DFT results

According to transition-state theory on rev-vdW-DF2//r2SCAN+rVV10, the reaction Si-H* + Si3H8 → Si-SiH(SiH3)2* + H2 on (2×1)-reconstructed Si0.5Ge0.5(100) with each dimer atom capped by one H (A = 1.22 nm², P = 10 Pa) (remark: this method missed its lab check on sticking probabilities; one random arrangement of the alloy; with estimated vibrations) has a lg(r_net / s⁻¹) per site, competing pathways excluded, T = 150 °C of -17.8, a lg(r_net / s⁻¹) per site, competing pathways excluded, T = 250 °C of -14.3, a lg(r_net / s⁻¹) per site, competing pathways excluded, T = 350 °C of -12.0 and a lg(r_net / s⁻¹) per site, competing pathways excluded, T = 450 °C of -10.3.

At the r2SCAN+rVV10 level, N2H4 adsorbed on a full inhibitor layer of acetic acid (bound by AcOH + OH* → C2H3O2* + H2O; 0.7 per nm²) on methylated amorphous SiO2 (a model of SiOCH), with 2.8 Si-CH3 and 1.4 OH per nm² (1.45 nm² cell) (remark: one patch of a glass that a learned potential made; the slab may have a lower form) shows a shortest nitrogen–silicon distance, from the molecule to the surface of 2.00 Å, a shortest hydrogen–oxygen distance, from the molecule to the surface of 1.96 Å and a Bader net charge of the adsorbate of 0.04 e.